Formula & System & Theory & Remark & Result \\
\hline
O_i near the Al2O3/In0.5Ga0.5As(001) interface with As termination & 0.4 Å into the In0.5Ga0.5As from interface 1, the upper As-terminated (001) face of In0.5Ga0.5As against Al2O3, bonded to 3 Al at charge 0, bonded to 3 Al at charge -2 & DFT-r2SCAN & one site in one model; one charge is only metastable; the glass itself may hold the carrier; the defect moves or rebonds away from this site; its depth differs with its charge; the same calculation in HSE06 missed its lab check & energy of the -1/-2 transition level relative to the valence-band edge of In0.5Ga0.5As 0.30 eV \\
an As vacancy with added H near the interface of pseudomorphic In0.5Ga0.5As on InP(001) & 0.8 Å into the In0.5Ga0.5As from interface 1 & TASK & one site in one model; a metastable level in HSE06; its depth differs with its charge; the same calculation in HSE06 missed its lab check & energy of the +2/+1 transition level relative to the valence-band edge of In0.5Ga0.5As 0.28 eV \\